Calculated properties

| crystal | symmetry | case | method | calculated Eg (direct) [eV] |
|---|---|---|---|---|
| Rb3K2LiSb2 | R-3m | - | DD-RSH-CAM+SOC | 1.542 |
| Cs8SeSTe2 | P2/m | with the lattice vectors of Rb8SeSTe2 | HSE06 hybrid DFT | 2.825 |